Computed values

Formula  System  Theory  Remark  Result
6-atom Cu cluster on TiN(111), with a full layer of O in the places of the next N, and H on one O in three  -  r2SCAN+rVV10  an idealized termination; this method missed its lab check; reactions weren't searched for, so a lower one may exist  energy of the surface-bond-breaking configuration relative to the lowest-energy intact configuration -0.87 eV
dissociation of adsorbed AlBrI into adsorbed AlBr and I on the Al/Sc-terminated Al3Sc(111) surface  -  r2SCAN+rVV10//rev-vdW-DF2  this method puts whole depositions too far uphill  reaction energy with each species adsorbed separately -0.31 eV
fluorinated alpha-Al2O3(0001), 15.3 F/nm²  reaction Al* + 3 F* + CO(g) → Al vacancy + AlF3(CO)(g) at a top Al atom (originally bonded to 3 O and 3 F), 1.37 nm² supercell  rev-vdW-DF2//r2SCAN+rVV10  not checked against measurements  overall reaction energy per atom removed 3.37 eV
amorphous oxide of In and Ga in the atomic ratio 1:1  O atom (bonded to 2 In and 1 Ga; 3.15 Å from the defect) at an O vacancy holding two H (charge 0; as two H on metals; the missing O was bonded to 2 In and 1 Ga; nearest metals Ga at 1.9 Å, In at 2.1 Å, In at 2.2 Å, Ga at 3.6 Å and In at 3.7 Å)  HSE06 on r2SCAN geometries  such values missed their lab check; a learned potential made the glass  ¹⁷O NMR quadrupolar coupling parameter C_Q 5.30 MHz